{"formula": "Y2CSb", "sg": "R-3m", "xc": "r²SCAN", "interband ε2 (3 eV)": 6.8, "interband ε2 (5 eV)": 9.9}
{"formula": "TbRuGa3", "sg": "Pm-3m", "xc": "r²SCAN", "interband ε2 (3 eV)": 15, "interband ε2 (5 eV)": 10}
{"formula": "Zr3Cu9Al2", "sg": "Immm", "xc": "r²SCAN", "interband ε2 (0.5 eV)": 104, "interband ε2 (0.75 eV)": 61, "interband ε2 (1 eV)": 41, "interband ε2 (1.25 eV)": 28, "interband ε2 (1.5 eV)": 22, "interband ε2 (2 eV)": 17}
{"formula": "Mg7Ga3", "sg": "C2/m", "xc": "r²SCAN", "interband ε2 (3 eV)": 8.5, "interband ε2 (5 eV)": 1.5}
{"formula": "MnPt5Ag2", "sg": "I4/mmm", "xc": "r²SCAN", "interband ε2 (3 eV)": 12, "interband ε2 (5 eV)": 4.8}
{"formula": "Li9Ge4", "sg": "Cmcm", "xc": "r²SCAN", "interband ε2 (0.5 eV)": 29, "interband ε2 (0.75 eV)": 28, "interband ε2 (1 eV)": 14, "interband ε2 (1.25 eV)": 8.9, "interband ε2 (1.5 eV)": 11, "interband ε2 (2 eV)": 7.4}
{"formula": "Pt2SnGe2", "sg": "C2/m", "xc": "r²SCAN", "interband ε2 (3 eV)": 18, "interband ε2 (5 eV)": 8.4}
{"formula": "Sr3Pd2Ge3", "sg": "Cmcm", "xc": "r²SCAN", "interband ε2 (0.5 eV)": 38, "interband ε2 (0.75 eV)": 27, "interband ε2 (1 eV)": 19, "interband ε2 (1.25 eV)": 17, "interband ε2 (1.5 eV)": 17, "interband ε2 (2 eV)": 11}
{"formula": "La3Cu2Zn", "sg": "Cmmm", "xc": "r²SCAN", "interband ε2 (0.5 eV)": 58, "interband ε2 (0.75 eV)": 34, "interband ε2 (1 eV)": 24, "interband ε2 (1.25 eV)": 21, "interband ε2 (1.5 eV)": 20, "interband ε2 (2 eV)": 18}
{"formula": "LaMg2Ni2", "sg": "I4/mmm", "xc": "r²SCAN", "interband ε2 (3 eV)": 10, "interband ε2 (5 eV)": 3.8}
{"formula": "La3Ir2Ga4", "sg": "C2/m", "xc": "r²SCAN", "interband ε2 (0.5 eV)": 57, "interband ε2 (0.75 eV)": 44, "interband ε2 (1 eV)": 37, "interband ε2 (1.25 eV)": 26, "interband ε2 (1.5 eV)": 24, "interband ε2 (2 eV)": 17}
{"formula": "MgNi4Sb", "sg": "F-43m", "xc": "r²SCAN", "interband ε2 (3 eV)": 12, "interband ε2 (5 eV)": 9.2}